Calculated properties

1. monoclinic HfO₂, (F_O + Mg_Hf) complex, q = 0, S = 1/2, 3-fold coordinated O site with a mean Hf–O distance of 2.08 Å, approximate C1 symmetry: DD-PBE0 on HSE06 geometries (remark: this charge is never the stable one) net spin on all the F atoms 0.00 electrons, net spin on all the Hf atoms -0.03 electrons, net spin on all the Mg atoms 0.00 electrons, net spin on all the O atoms 1.03 electrons
2. hexagonal La₂O₃ in P-3m1, (F_O + V_O) complex, charge -3, spin 1, on the O site with 6 La at a mean 2.73 Å and the O site with 4 La at a mean 2.39 Å, about C1 symmetry: DD-PBE0 on HSE06 geometries (remark: the ground state is unsure) net spin on all the F atoms 0.07 electrons, net spin on all the La atoms 1.30 electrons, net spin on all the O atoms 0.63 electrons
3. HfZrO₄ in Pc, (F_O + Si_Hf) complex, polar orthorhombic polymorph, (001) planes occupied alternately by hafnium and zirconium, net charge 0, electron spin 1/2, at the oxygen position averaging 2.11 Å from 2 Hf and 1 Zr, symmetry close to C1: PBEsol on HSE06 geometries (remark: this charge is never the stable one) net spin on all the F atoms 0.04 electrons, net spin on all the Hf atoms 0.03 electrons, net spin on all the O atoms 0.32 electrons, net spin on all the Si atoms 0.55 electrons, net spin on all the Zr atoms 0.06 electrons